Computed values

Task: estimate the r2SCAN result for In₃MgCa₂ in Fmmm.
Answer: plasma frequency 3.67 eV, rms Fermi velocity 5.91 ×10⁵ m/s, resistivity times mean free path 23.7 ×10⁻¹⁶ Ω m², lowest plasma frequency 2.98 eV, highest plasma frequency 4.10 eV and resistivity times mean free path along best axis 20.3 ×10⁻¹⁶ Ω m²